Computed values

We ran DFT-LDA on Zr₃Se₅Te (P3m1, trigonal) and found that its calculated band gap Eg is 0.0 eV.

We ran AM05+SOC on half-Heusler NbIrGe (under uniaxial strain of +1.5% in the [111] direction) and found that its calculated band gap Eg is 0.5 eV.

When TiO2 (TiO2 (B), C2/m) is measured, the band gap is 3.0 eV (n-type). We ran GFN1-xTB (tight binding) on TiO2(B) (C2/m) (+0.75% shear strain between [001] and [010]) and found that its calculated band gap Eg is 2.1 eV.

We ran DFT (r2SCAN) on LiScRhP (F4̄3m, cubic) and found that its calculated band gap Eg is 1.0 eV.